Calculations on monoclinic SnAu₂MgSe₄ (C2/m) with MS2 yield a density of states N(E) averaged over approximately EF ± 0.2 eV of 0.340 states/eV per atom.